Simulation summary

Formula  Case  Theory  Remark  Chemical shift of the O K absorption edge onset vs. the same atom with the defect absent [eV]  O K-edge absorption centroid shift relative to the same atom without the defect [eV]
amorphous In-Ga-Zn-O (In:Ga:Zn = 2:1:3)  O atom (of a hydroxyl; neighbours In at 2.15 Å (which has 6 O), In at 2.17 Å (5 O), In at 2.40 Å (6 O); H at 0.994 Å; 0.99 Å from the defect) at interstitial H (charge +1; as a hydroxyl; nearest metals In at 2.6 Å, Ga at 2.6 Å, In at 2.7 Å, In at 3.1 Å and In at 3.2 Å)  r²SCAN with half a core hole  such values missed their lab check; a learned potential made the glass; includes a lasting rearrangement of the glass  1.92  1.62
amorphous In-Ga-Zn-O (In:Ga:Zn = 2:3:1)  O atom (of a hydroxyl; neighbours Ga at 1.96 Å (which has 5 O), Ga at 2.09 Å (5 O), In at 2.19 Å (6 O); H at 0.989 Å; 0.99 Å from the defect) at interstitial H (charge +1; as a hydroxyl; nearest metals Ga at 2.6 Å, Ga at 2.6 Å, In at 2.7 Å, Zn at 2.8 Å and Ga at 2.8 Å)  r²SCAN with half a core hole  such values missed their lab check; a learned potential made the glass; includes a lasting rearrangement of the glass  2.11  1.68